Calculated properties

## HCOOH* dissociation into HCO* and OH* on Mo(321) with 2.7 preadsorbed CH$_{2}$CHCH$_{2}$ per nm², A = 1.11 nm²
RPBE//rev-vdW-DF2 results
remark: any barrier to entering the layer is left out
transition-state energy relative to the gas-phase reactant: -0.07 eV

## reaction Ru(cymene)(chd)* → Ru(cyclo[C(CH(CH3)2)CHCHC(CH2)CHCH])(chd)* + H* on Ru(0001) precovered with 7.5 O per nm², 1.59 nm² cell, chd: 1,3-cyclohexadiene, cymene: p-cymene
optB88-vdW//rev-vdW-DF2 results
remark: the same calculation in rev-vdW-DF2 missed its lab check on clean surfaces' barriers; any barrier to entering the layer is left out
transition-state energy relative to the gas-phase reactant: -0.76 eV

## elementary step HCHO* → HCO* + H* on EtCp-covered Ir(111) (1.9 EtCp nm⁻²), A = 1.61 nm²
r2SCAN+rVV10//rev-vdW-DF2 results
remark: the same calculation in rev-vdW-DF2 missed its lab check on clean surfaces' barriers; any barrier to entering the layer is left out; the saddle is mainly another motion than the bond's breaking
transition-state energy relative to the gas-phase reactant: -1.13 eV

## elementary step chd* → cyclo[CH$_{2}$CHCHCHCHCH]* + H* on Rh(111) with coadsorbed Cl at 6.0 per nm², 1.01 nm² cell, chd: 1,3-cyclohexadiene
rev-vdW-DF2 results
remark: this method missed its lab check on clean surfaces' barriers; the layer rearranges into a higher form than its reference, and a lower one may exist; any barrier to entering the layer is left out
transition-state energy relative to the gas-phase reactant: -0.97 eV